Simulation summary

compound & space group & system & method & remark & E$_{form}$ [eV] \\
\hline
Ag6AuSn2 & C2/c & neutral Au vacancy, Au-rich & DFT-r2SCAN & - & 0.74 \\
FeB$_{4}$O$_{7}$ & #11 & neutral Fe vacancy, Fe-rich & r2SCAN+U & - & 3.40 \\
HoBe13 & Fm-3c & neutral Ho vacancy, Ho-rich & DFT-r2SCAN & - & 5.09 \\
Sc$_{3}$Pd$_{12}$Sn & #123 & neutral Sc vacancy, site 1a at 0 0 0, Sc-rich & DFT-r2SCAN & - & 4.93 \\
TmAlB4 & Pbam & neutral B vacancy, site 4h at 0.11 0.55 0.5, B-rich & DFT-r2SCAN & - & 2.66 \\
In$_{2}$AlAs$_{3}$ & #119 & neutral In vacancy, In-rich & r2SCAN+rVV10 & ends as As on In's site beside a vacancy of As & 3.36 \\
HfCo$_{2}$Si$_{2}$ & #139 & neutral Si vacancy, Si-rich & DFT-r2SCAN & - & 3.50 \\
bismuth metasilicate (Bi$_{2}$SiO$_{5}$) & #36 & neutral O vacancy, site 8b at 0.25 0.49 0.22, O-rich & DFT-r2SCAN & - & 3.83 \\
Ti5CuSb3 & P63/mcm & neutral Ti vacancy, site 6g at 0.27 0 0.25, Ti-rich & DFT-r2SCAN & - & 1.39 \\
MnFe$_{3}$Co$_{4}$ & #229 & neutral Co vacancy, Co-rich & DFT-r2SCAN & - & 2.27 \\
AlB2-type tantalum diboride & - & neutral B vacancy, B-rich & DFT-r2SCAN & - & -0.59 \\
rhodium sulphate (Rh$_{2}$(SO$_{4}$)$_{3}$) & #148 & neutral S vacancy, S-rich & DFT-r2SCAN & - & 7.19 \\